DFT results

AMSET without the carriers' screening of phonons (r2SCAN's bands fitted to HSE06's, with spin-orbit coupling) gives ZnSb2 (zinc antimonide) (Pna21, #33) (temperature: 600, bands: hse06, carriers: electrons, doping: 19) an inverse electron lifetime due to polar phonons in the impurity-free crystal at 600 K of 13.5 per ps and a thermoelectric power from AMSET for 10¹⁹ electrons/cm³ at 600 K of -382 uV/K.